Simulation summary

When Sc(MeCp)3 adsorbed on α-cristobalite SiO2(101) with 4.9 single silanols per nm² (intact molecule, surface coverage 0.61 nm^-2) is calculated with ωB97M-V//r2SCAN+rVV10 (remark: the same calculation in r2SCAN+rVV10 missed its lab check; partly dissociated, with a bond stretched by over 18%), the adsorption energy (negative if bound) is -1.18 eV.